Calculated properties

Compound & Symmetry & System & Method & Remark & Result \\
\hline
β-Si3N4 & P63/m & Si on N's site next to a vacancy of N, charge +1, spin 1/2, on the N site with 3 Si at a mean 1.73 Å and the N site with 3 Si at a mean 1.74 Å, about C1 symmetry, nucleus: Si with 2 N at 1.79 to 1.82 Å and 1 Si at 2.22 Å, 2.62 Å from the atom with the most spin & r²SCAN on HSE06 geometries & the isotropic part lacks core polarization & isotropic HFCC of ²⁹Si 60.8 MHz; anisotropic ²⁹Si hyperfine constant b (A∥ = a + 2b) -12.0 MHz \\
amorphous mixed oxide of indium, gallium and zinc in the atomic proportions 4:2:3 & - & Zn atom (bonded to 4 O at 1.95 to 2.01 Å), quenched sample no. 4, free of defects & r²SCAN with semicore states & such values missed their lab check; a learned potential made the glass; the sign means little, as η is near 1 & nuclear quadrupole coupling constant C_Q of ⁶⁷Zn -15.6 MHz \\
cubic HfN & No. 225 & vacancy-mediated migration of ruthenium, Hf-substitutional, in a pair with V_Hf, rich limits at Δμ$_{i}$ = 0 or zero vacancy formation energy, whichever is reached first, without other compounds & PBEsol on r²SCAN geometries & the same calculation in r2SCAN missed its lab check; a lower path may be missing; diffusion in real samples may be far faster & Q with thermal equilibrium vacancies (Hf-rich limit) 4.65 eV; Q with thermal equilibrium vacancies (N-rich limit) 2.75 eV \\
Si–Si bond cleavage in the silicon cluster model SiH(SiH$_{3}$)$_{2}$-SiH$_{3}$ by two HF molecules in aqueous solution & - & 3 additional explicit water molecules, 1 M preassociated etchant, associative pathway & ωB97M-V/C-PCM//B3LYP-D4 & this method missed its lab check & Gibbs free energy of the reactant complex relative to the separated reactants at 25 °C 38.3 kJ/mol; Gibbs energy change at 25 °C on going from the separated reactants to transition state 1 (Si-F formation accompanied by 2 H transfers) 130.8 kJ/mol; free energy of the adduct intermediate relative to the isolated reactants at 25 °C 127.7 kJ/mol; ΔG(TS2) vs. separated reactants (Si-Si breaks, H transfer, 25 °C) 147.7 kJ/mol; Gibbs energy ΔG of the post-reactive complex relative to the reactants at infinite separation (25 °C) -30.8 kJ/mol \\
cubic Si & No. 227 & Al_Si at the (111) CTB, -1 charge state, referenced to the corresponding site in the bulk & r²SCAN (VASP) & not checked against measurements & segregation energy in a hexagonally stacked layer 1.2 Å from the fault centre -0.025 eV; site energy at 2.0 Å from the fault center (cubic stacking) -0.017 eV; site energy at 4.3 Å from the fault center (cubic stacking) -0.003 eV; site energy at 5.1 Å from the fault center (cubic stacking) 0.004 eV; site energy at 7.5 Å from the fault center (cubic stacking) -0.001 eV \\
amorphous Al$_{2}$O$_{3}$ bearing 7.2 OH groups per square nanometer & - & Si atom (bonded to 2 H and 2 N) of intact adsorbed SiH2(NMe2)2, surface coverage 0.90 nm⁻² & HSE06 ΔSCF on r²SCAN+rVV10 geometries & not checked against measurements; one small patch, and a learned potential made the glass; the surface is metastable, as it has a lower form & core-level Si 2p3/2 binding-energy shift (relative to Si bonded to 2 H and 2 N in gaseous SiH2(NMe2)2) 0.47 eV \\
MgCl$_{2}$(10$\bar{1}$4) surface & - & ligand transfer Cl* + Sn(acac)2 → acac* + SnCl(acac), which hands acac to a top Mg atom (originally bonded to 5 Cl), simulation cell with a 1.56 nm² cross-section parallel to the surface & rev-vdW-DF2//r²SCAN+rVV10 & not checked against measurements & adsorption energy E$_{ads}$ prior to reaction, with negative values for exothermic adsorption -1.58 eV; energy change of reaction, separated reactants to products after desorption -0.59 eV; energy of reaction from the isolated reactants to the adsorbed products, without desorption -0.99 eV; E$_{des}$(product) 0.39 eV \\
elementary step IrI3* → IrI2* + I* on the Si-terminated (011) surface of IrSi (axes b < a < c) & - & - & harmonic transition-state theory on optB88-vdW//rev-vdW-DF2 & the same calculation in rev-vdW-DF2 missed its lab check on barriers & log10 of the forward rate coefficient in s⁻¹ at 200 °C 8.5; log10 of the forward rate coefficient in s⁻¹ at 300 °C 9.2; log10 of the forward rate coefficient in s⁻¹ at 400 °C 9.6; log10 of the backward rate constant in site⁻¹ s⁻¹ at 300 °C and unit coverages 4.6 \\
zincblende GaP & No. 216 & Cu$_\text{Ga}$ & HSE & a further charge may be stable; this method missed its lab check & upper limit of the stable charge-state range 0.00 e; lower limit of the stable charge states -2 e \\
gaseous HfF2Cl2 & - & name: dichlorodifluorohafnium & binary-encounter-Bethe (BEB) theory on Hartree-Fock orbitals with an ωB97M-V threshold & not checked against measurements; Hartree-Fock's electronic state may differ from DFT's & 200 eV total electron ionisation (EI) cross-section 8.84 Å²; 500 eV total electron ionisation (EI) cross-section 5.44 Å²; 1000 eV total electron ionisation (EI) cross-section 3.36 Å² \\
Al3Sc & Pm-3m & free-standing 3.07 nm thick (111) film, 13 atomic layers, with 3.5 N atoms/nm² adsorbed in an ordered layer on the top face, 300 K, current along [1-21] & PBEsol on rescaled r²SCAN geometries & not checked against measurements & Sharvin conductance per unit width 13.8 G₀/nm; G$_{ballistic}$/A 0.349 ×10¹⁵ S/m²; ballistic conductance per area normalized to the bulk value 0.616; electrical conductivity normalized to the bulk value for the same constant relaxation time 0.424; ballistic conductance relative to the clean film along the same crystal direction 0.945 \\
surface decomposition of CHCHCHCHCHCH$_{2}$CHC* to CHCHCHCHCHCHCHC* + H* on the Al termination of θ-CuAl$_{2}$(001) & - & - & RPBE//rev-vdW-DF2 & not checked against measurements & ΔE$_{rxn}$ (species adsorbed separately) 0.15 eV \\
tetragonal WSi$_{2}$ & - & - & r²SCAN & not checked against measurements & ballistic conductance per unit area across the (001) plane 0.135 ×10¹⁵ S/m²; ballistic conductance per unit area across the (100) plane 0.129 ×10¹⁵ S/m²; ballistic conductance per unit area across the (110) plane 0.132 ×10¹⁵ S/m²; ballistic conductance per unit area across the (101) plane 0.146 ×10¹⁵ S/m²; ballistic conductance per unit area across the (111) plane 0.140 ×10¹⁵ S/m²; ⟨G/A⟩ in the ballistic limit, averaged over all plane normals 0.146 ×10¹⁵ S/m² \\
CH$_{3}$CH(CH$_{3}$)OH on Ru(0001) precovered with 1.3 ethylbenzene molecules per nm² & - & 1.59 nm² cell, PhEt: ethylbenzene & r²SCAN+rVV10//rev-vdW-DF2 & the same calculation in rev-vdW-DF2 missed its lab check on clean surfaces; the clean surface's cell may differ in width & change in adsorbate binding energy from the clean surface (positive = weakened, negative = strengthened) 0.17 eV \\
TiO$_{2}$ (rutile) & - & (100) film clamped to the lattice of RhO2, space group Pnn2, the ideal rutile cell's axes & LDA & not checked against measurements; the cell is polar, so this may be a frozen ferroelectric's response; undoped rutile TiO2 comes out much too soft & polarization estimated from nominal ionic charges 27.6 μC/cm2 \\
gas-phase silylation Ru(CH3)Cp(CO)2 + SiH4 → Ru(SiH3)Cp(CO)2 + CH4 & - & - & ωB97M-V//ωB97X-D3(BJ) & not checked against measurements; part of the path wasn't followed, so the barrier may be higher & Δ‡H at 298 K (singlet PES, referenced to separated reactants) 154.4 kJ/mol \\